crystal, system, theory, remark, ⁷¹Ga quadrupolar coupling constant C_Q [MHz]
a-InGaO (In:Ga = 1:5), "Ga atom (bonded to 4 O; 3.96 Å from the defect) at interstitial H (charge -1; as H on metal; nearest metals Ga at 1.6 Å, In at 2.0 Å, In at 3.3 Å, Ga at 3.4 Å and Ga at 3.5 Å)", LAK on r²SCAN geometries, such values missed their lab check; a learned potential made the glass; usually not the lowest form at this charge, 28.0